Computed values

crystal  space group  method  result
SnBePSb  Cc, monoclinic  PET-OMAD-S (machine-learned potential)  Voigt–Reuss–Hill shear modulus 32.75 GPa; VRH Young's modulus 83.06 GPa; ν$_{VRH}$ 0.268; polycrystalline P-wave velocity 4.523 km/s; aggregate shear-wave velocity V$_S$ 2.546 km/s; Debye temperature from elastic constants 296.4 K
Al$_5$GaP$_4$As$_2$  Cm, monoclinic  PET-OMAD-S+D3(BJ) (machine-learned potential)  Voigt–Reuss–Hill shear modulus 38.92 GPa; VRH Young's modulus 100.8 GPa; ν$_{VRH}$ 0.295; theoretical Vickers hardness (H$_v$, empirical model) 5.877 GPa; polycrystalline P-wave velocity 6.460 km/s; aggregate shear-wave velocity V$_S$ 3.483 km/s
MgLiAsO$_4$  I$\bar{4}$, tetragonal  PBEsol  Voigt–Reuss–Hill shear modulus 20.52 GPa; VRH Young's modulus 54.53 GPa; elastic stiffness c11 76.50 GPa; elastic stiffness c12 38.48 GPa; elastic stiffness c13 46.89 GPa
RbSeO$_2$F  P2$_1$/m, monoclinic  SevenNet-0 (machine-learned potential)  Voigt–Reuss–Hill shear modulus 6.54 GPa; VRH Young's modulus 16.24 GPa; ν$_{VRH}$ 0.243; polycrystalline P-wave velocity 2.456 km/s; aggregate shear-wave velocity V$_S$ 1.432 km/s; Debye temperature from elastic constants 167.6 K
ZrSn$_3$O  Pm$\bar{3}$m, cubic  MACE-MPA-0 (machine-learned potential)  Voigt–Reuss–Hill shear modulus 38.70 GPa; VRH Young's modulus 106.2 GPa; elastic stiffness c11 192.1 GPa; elastic stiffness c12 111.9 GPa; elastic stiffness c44 37.80 GPa; ν$_{VRH}$ 0.372
ScZrNi4Al2  P-6m2  SevenNet-l3i5 (machine-learned potential)  Voigt–Reuss–Hill shear modulus 46.72 GPa; VRH Young's modulus 126.5 GPa; elastic stiffness c11 213.0 GPa; elastic stiffness c12 121.9 GPa; elastic stiffness c13 105.3 GPa; elastic stiffness c33 206.6 GPa
Li$_8$Pt  I4/mmm, tetragonal  PET-OMat-S (machine-learned potential)  Voigt–Reuss–Hill shear modulus 9.63 GPa; VRH Young's modulus 25.03 GPa; elastic stiffness c11 36.04 GPa; elastic stiffness c12 10.99 GPa; elastic stiffness c13 14.79 GPa; elastic stiffness c33 34.55 GPa
MoWTa$_6$  I4/mmm, tetragonal  PET-OMAD-S (machine-learned potential)  Voigt–Reuss–Hill shear modulus 45.91 GPa; VRH Young's modulus 127.7 GPa; elastic stiffness c11 256.0 GPa; elastic stiffness c12 178.3 GPa; elastic stiffness c13 158.2 GPa; elastic stiffness c33 257.7 GPa